Calculated properties

Task: estimate the PBE+D3(BJ) result for mitrofanovite Pt3Te4 (space group R-3m) (+0.8% biaxial strain in the (0001) plane).
Answer: strain along the (0001) plane normal -0.963 %

Task: estimate the DFT-PBEsol result for CsCl-type CoFe (remark: doubtful: it includes the strain energy of another functional's geometry).
Answer: E − E(R-3m ordering) -104.2 meV per atom

Task: estimate the WC result for zinc blende ZnO.
Answer: theoretical band gap Eg 0.5 eV
In the lab, it shows a band gap of 3.27 eV (zinc blende).

Task: estimate the PBE+D3(BJ) result for HfSeTe (space group P3m1) (+3% axial strain along [11-20] at fixed cross-section).
Answer: density of states within about 0.2 eV of the Fermi energy 0.208 states/eV per atom, ΔE vs. the undeformed cell 6.962 meV per atom and σ_uniaxial (tensile > 0) 2.667 GPa